When SnSi7C8 in R3m is calculated with SevenNet-0 (machine-learned potential), the formation energy is -0.1 eV atom⁻¹.